{"formula": "Ti6Ir7Al16", "sg": "Fm-3m, cubic", "case": "Mn_Ir defect (site 1 of 2), on 1 of 7 sublattice sites", "xc": "optB86b-vdW", "density of states within about 0.4 eV of the Fermi level [states/eV per atom]": 0.589, "spin polarisation near the Fermi level [%]": -7.68, "net spin moment of the cell [μB]": 2.683, "largest spin moment on one atom [μB]": 1.924}